DFT results

compound, space group, system, method, remark, result
tetragonal neptunium palladium silicide (NpPd2Si2), I4/mmm, +3.6% biaxial strain in the (110) plane, GGA-PBEsol, not the ground state; doubtful: the result may have an error that comes from the set-up or the analysis, highest spin magnetic moment among all atomic sites 3.438 Bohr magnetons
Pb2ZnF6, I4/mmm, on the lattice of Ba2ZnF6, HSE06+BSE, -, exciton binding energy (lowest direct state) 0.728 eV; R(589 nm) 9.579 %; real part of the complex refractive index at 589 nm 1.897
monoclinic mercury bromide (HgBr3), C2, -, r²SCAN, doubtful: it relaxed to a cell whose proportions differ from the given one's by over 8%, computed electronic band gap 2.10 eV
monoclinic Ca2 N3 P1 Sn1 Zr1, Pm, -, MACE-MPA-0 (machine-learned potential), -, cell volume per atom 15.7 Å³/atom
CSe2, P42/mnm, -, r2SCAN+D3(BJ), -, cell volume per atom 30.9 Å³/atom
orthorhombic F4 H2 Sr1, Fddd, on the lattice of CaH2F4, r²SCAN, -, electron effective mass m* 0.56 m_0
rhombohedral ordered CoAsTe0.75Se0.25, R3, -, GGA-PBEsol, -, computed electronic band gap 0.31 eV
Rb2SCl4, I4/mmm, -, AM05, -, cell volume per atom 34.1 Å³/atom
La6Al2NO, Fm-3m, -, MACE-MPA-0 (machine-learned potential), -, cell volume per atom 25.8 Å³/atom
monoclinic O16 Se1 Sr2 Te1 V4, C2/m, at 3 GPa, r²SCAN, -, electron effective mass m* 1.16 m_0
monoclinic intermetallic CrRu2, C2/m, -, BLYP, doubtful: it includes the strain energy of another functional's geometry, heat of formation 0.09 eV per atom
wurtzite-stannite Cu2CdGeS4, Pmn21, +1.6% uniaxial strain along [001], GLLB-SC, -, electron effective mass m* 0.17 m_0
Pb4GeS4Se, R3m, -, r²SCAN, -, hole conductivity effective mass (directional harmonic mean) 0.159 m_0
monoclinic As1 P1 Si1 Zn1, Cc, -, GGA-PBEsol, -, aggregate shear-wave velocity V_S 3.459 km s⁻¹; elastic Debye temperature θ_D 421.4 K
PbZnSe2, Pmc21, -, MACE-MPA-0 (machine-learned potential), -, cell volume per atom 31.0 Å³/atom
Co4Pd3Mn2, C2/m, -, GGA-PBEsol, -, calculated density 9.765 g/cc; mean NN distance 2.498 angstrom; a-axis lattice constant 11.22 angstrom; cell parameter along the b axis 3.613 angstrom; cell parameter along the c axis 5.892 angstrom; angle between the a and c axes of the conventional cell 108.7 deg